Q: What does r²SCAN on HSE06 geometries give for a Ge–Cr defect pair (Ge_Si–Cr_i) in diamond cubic silicon (space group #227) (charge +1, spin 5/2, about C2v symmetry, nucleus: Cr with 9 Si at 2.47 to 2.76 Å and 1 Ge at 2.78 Å, part of the defect and with the most spin)?
A: The site spin magnetisation (Voronoi-cell integration) is 3.757 electrons.